DFT results

We ran r2SCAN+rVV10 on a GaAs (100)/AgCuS (010) junction and found that its shortest interfacial contact distance is 2.29 Å.

When a ZrTe₃ (101̄)/hexagonal MoTe₂ (0001) junction is calculated with r2SCAN+rVV10 (remark: this method failed a lab check: work of separation), the ideal work of separation (W_sep) is 0.320 J m-2.